| formula | system | functional | remark | result |
|---|---|---|---|---|
| an O vacancy with added N near the interface of amorphous HfO2 on amorphous In2O3 | 5.4 Å into the amorphous HfO2 from interface 1 | HSE | one site in one model; one charge is only metastable; includes a wider rearrangement of the stack; this method missed its lab check | Fermi level above the amorphous In2O3 VBM at which charge states +1 and 0 have equal formation energy 2.55 eV |
| an adlayer of atomic Si on Ni/Si-terminated NiSi(010) (axes b < a < c) | 1.16 nm² cell | r2SCAN+rVV10//rev-vdW-DF2 | not checked against measurements | adlayer formation energy per adsorbate at 0.9/nm², with gaseous SiH4 and H2 as reference states -0.50 eV; adlayer formation energy per adsorbate at 3.5/nm², with gaseous SiH4 and H2 as reference states -0.48 eV; adlayer formation energy per adsorbate at 6.9/nm², with gaseous SiH4 and H2 as reference states -0.45 eV; adlayer formation energy per adsorbate at 13.9/nm², with gaseous SiH4 and H2 as reference states -0.32 eV |
| amorphous Ga-Zn oxide (Ga:Zn = 1:5) | hydroxyl's O at interstitial H (charge +1) | r2SCAN ΔSCF | a learned potential made the glass; without the cell's charged background, about 0.2 eV higher per unit of positive charge; some sites include a lasting rearrangement of the glass | site-averaged O 1s CLS (8 sites, site BE minus mean O BE in the defect-free film) 1.58 eV; lowest O 1s core-level shift among 8 sites, relative to the mean O 1s binding energy of the defect-free film 1.07 eV; O 1s binding energy minus its mean over O atoms in the defect-free film, highest of 8 sites 2.06 eV |
| the gas-phase dissociative electron attachment e⁻ + CHClBr2 → CHClBr⁻ + Br | - | ωB97M-V//ωB97X-D3(BJ) | not checked against measurements | thermochemical threshold at 0 K 0.93 eV |